Computed values

PBEsol+SOC gives hexagonal Gd₂O₃ (strained +5.4% in shear between [112̄0] and [11̄00]) a maximum local spin moment of 6.736 Bohr magnetons and a magnitude of the largest atomic orbital magnetic moment of 0.016 Bohr magnetons.
HSE gives CaReF₆ (space group R3̄) a maximum local spin moment of 2.698 Bohr magnetons and a median energy of optical transitions of 13.62 eV.